First-principles data

Compound & Symmetry & Functional & Square root of the one-axis MSD of iron atoms at 298 K calculated with r²SCAN+U [Å] & Mean iron vibration frequency ⟨ω⟩ at the r²SCAN+U level [cm-1] \\
\hline
triclinic Fe8O9 & P-1, #2 & harmonic phonons (r2SCAN+U, with PBEsol+U's Born charges) & 0.075 & 206 \\
α-iron sesquioxide & - & harmonic phonons (r2SCAN+U, with PBEsol+U's Born charges) & 0.064 & 249 \\